Computed values

| compound | method | remark | TS Si···C distance (bond cleavage) [angstrom] | total net Bader charge of the adsorbed species in the TS geometry [e] | zero-point energy contribution to the forward activation barrier [eV] |
|---|---|---|---|---|---|
| surface reaction Si(CH$_3$)$_2$(CHCH$_2$)* → Si(CH$_3$)(CHCH$_2$)* + CH$_3$* on η2 CuAl(001) (Al/Cu termination, b < c < a setting) | rev-vdW-DF2 | the saddle has no imaginary mode on a rigid slab; the surface itself rearranges | 3.54 | -2.23 | -0.07 |